Computed values

[DFT-r2SCAN] Ta₂BC in R3̄m: ΔEf = -0.69 eV/atom
[DFT (LDA)] silicon ditelluride (SiTe₂) in P3̄m1: ΔEf = 0.03 eV/atom
[DFT-r2SCAN] ZrMoAl in Cmcm: ΔEf = -0.37 eV/atom
[DFT-r2SCAN] Sc₅Rh₂In₄ in Pbam: ΔEf = -0.77 eV/atom
[DFT-HSE06] Mg₂ZnAs₂ in P3m1: ΔEf = -0.58 eV/atom
[r2SCAN+rVV10] Tl₂SiSe₃ in P1̄: ΔEf = -0.55 eV/atom
[r2SCAN+rVV10] Cs3Bi4 in Immm: ΔEf = -0.43 eV/atom
[DFT-HSE06] Ba₃Ga₄O₉ in P1̄: ΔEf = -2.40 eV/atom
[DFT-r2SCAN] Li₃CdTl₂ in P4/mmm: ΔEf = -0.25 eV/atom
[DFT-HSE06] hexagonal neodymium(III) oxide: ΔEf = -3.44 eV/atom [lab value: formation enthalpy -1796.6 kJ/mol (298 K)]
[DFT-r2SCAN] Sc₅Rh₁₅B in P4/mmm: ΔEf = -0.67 eV/atom
[r2SCAN+rVV10] Sc₄Bi₃Te in Cmmm: ΔEf = -0.98 eV/atom
[DFT-r2SCAN] HfNbC2 in R-3m: ΔEf = -0.89 eV/atom
[r2SCAN+rVV10] RbAu₄Pb₄ in P4₂/nmc: ΔEf = -0.15 eV/atom
[DFT-r2SCAN] Hg₂Ir₂O₇ in Fd3̄m: ΔEf = -0.71 eV/atom
[r2SCAN+rVV10] Ca2La2MgTi3O12 in P-1: ΔEf = -3.56 eV/atom
[DFT-r2SCAN] Th5Sc3 in Cmmm: ΔEf = 0.06 eV/atom
[revTPSS] MoZn3 in Pm-3m: ΔEf = -0.07 eV/atom
[DFT-r2SCAN] arsenopyrite-type RuSbTe: ΔEf = -0.36 eV/atom
[DFT-r2SCAN] Y₂AsBr₂ in R3̄m: ΔEf = -1.97 eV/atom
[DFT-r2SCAN] Er4HgS2 in Cmcm: ΔEf = -1.51 eV/atom
[DFT-r2SCAN] LiNi₉O₁₀ in P1̄: ΔEf = -1.24 eV/atom
[DFT-r2SCAN] half-Heusler YNiSb: ΔEf = -0.99 eV/atom
[DFT-r2SCAN] ordered W₀.₅Mo₀.₅ in Fd3̄m: ΔEf = 0.00 eV/atom
[DFT-r2SCAN] cubic double perovskite barium magnesium tungstate: ΔEf = -3.01 eV/atom
[DFT-r2SCAN] Y2MnFeO6 in P21/c: ΔEf = -2.91 eV/atom
[DFT-r2SCAN] Zr₅Al in Cmmm: ΔEf = -0.17 eV/atom
[r2SCAN+U] SnV₃O₈ in P1: ΔEf = -2.31 eV/atom
[vdW-DF-cx] Bi₃TeS₂ in P3̄m1: ΔEf = -0.27 eV/atom
[DFT-r2SCAN] Tb₂Pt₃Al₅ in Cmc2₁: ΔEf = -1.10 eV/atom
[DFT-r2SCAN] Lu2RuCu3Si4 in Pma2, no spin: ΔEf = -0.65 eV/atom
[r2SCAN+U] TaWO5 in P-1: ΔEf = -2.62 eV/atom